| compound | case | theory | remark | average bond length around Bi [Å] | magnitude of the Bi off-centring from the lattice site [Å] | ⟨d$_{NN}$⟩ of the replaced atom in the pure host [Å] |
|---|---|---|---|---|---|---|
| InSb (space group F-43m) doped with 9.0×10²⁰ cm⁻³ Bi occupying 6.25% of the Sb sublattice | periodic array of neutral dopants, at the undoped r2SCAN+rVV10 lattice, site symmetry -43m | r²SCAN | not checked against measurements | 2.878 | 0.00 | 2.824 |